First-principles data

Calculations on a Hf atom (bonded to 5 O at 1.92 to 2.18 Å; 3.6 Å from the defect's centre; 1.2 Å into the monoclinic HfO2 from the interface) at an O vacancy (charge +2; 3.4 Å into the monoclinic HfO2 from the interface) in a stack of monoclinic HfO2(001) on amorphous SiO2 with r²SCAN ΔSCF on HSE06 geometries (remark: atoms' shifts narrowly missed their lab check; one small model of the interface; atoms move off their sites; the defect has rebonded away from its first site; the frozen core made Hf's shifts 21% too large in test molecules) yield a defect-induced shift in the Hf 4f binding energy of the same atom of 1.19 eV.